Calculated properties

Q: What does HSE06+D3 give for orthorhombic BeAl2SiS6 in Cmc21?
A: The volume per atom is 17 A^3/atom.

Task: estimate the DFT-HSE06 result for orthorhombic BaZn2O3 in Immm.
Answer: calculated minimum direct band gap 3.68 eV, mass per unit volume 6.57 g/cc and decomposition energy (negative if stable) 44 meV atom⁻¹